DFT results

AuMgCsS$_2$ (Cmme)
functional: MACE-MPA-0 (machine-learned potential)
atomic volume: 29.2 Å³/atom

Zr3S5Se (R3)
functional: LDA
atomic volume: 21.6 Å³/atom

Ti$_2$HfSiC$_4$ (P3m1), under biaxial strain of +1.6% in the (0001) plane
functional: r²SCAN
atomic volume: 13.2 Å³/atom

Ga$_6$PSb$_5$ (P3m1)
functional: r²SCAN
atomic volume: 27.4 Å³/atom

In$_2$AuPd (P$\bar{3}$m1), under biaxial strain of +3% in the (0001) plane
functional: LDA
atomic volume: 21.1 Å³/atom

delta-Ni$_2$Al$_3$, -2% [11$\bar{2}$0] uniaxial strain
functional: GGA-PBEsol
atomic volume: 13.4 Å³/atom

ordered Sn$_{0.5}$Ge$_{2.5}$Pb (R3m)
functional: GGA-PBEsol
atomic volume: 28.1 Å³/atom

In$_4$RbI$_5$ (I4/m)
functional: GGA-PBEsol
atomic volume: 41.2 Å³/atom